Simulation summary

formula, theory, remark, adsorption energy referenced to the isolated gas-phase atom (negative if bound) [eV]
Nb adatom on single-layer 1T-SnS₂, GGA-PBEsol, the same calculation in r2SCAN+rVV10 missed its lab check on metal adatoms, -6.857
lone O ad-atom on W(100), GGA-PBEsol, not checked against measurements, -7.705
single Zr atom adsorbed on clean InP(110), rev-vdW-DF2, "the same calculation in r2SCAN+rVV10 missed its lab check on metal adatoms; the adatom is metastable, as it's lower once it enters or rearranges the surface; it lies within the top layers, so is no ordinary adatom", -5.078
single W adatom on Cu(111) with Pt in a quarter of its top layer, GGA-PBEsol, "the same calculation in r2SCAN+rVV10 missed its lab check on metal adatoms; the adatom is metastable, as it's lower once it enters or rearranges the surface; the added element's arrangement is assumed", -4.042